- InGaZnO4 in the amorphous state, Ga atom (bonded to 4 O; 3.37 Å from the defect) at an O vacancy (charge +2; the missing O was bonded to 1 In and 3 Zn; nearest metals Zn at 2.2 Å, In at 2.2 Å, Zn at 2.4 Å, Zn at 2.5 Å and Zn at 3.3 Å): r²SCAN (remark: not checked against measurements; a learned potential made the glass; without the cell's charged background, about 0.2 eV higher per unit of positive charge; with the core hole its sign may differ) Ga 1s binding energy shift in the initial-state approximation, relative to the Ga mean in the pristine film 0.08 eV, initial-state Ga 1s core-level shift (CLS) from the same atom's binding energy in the pristine structure 0.13 eV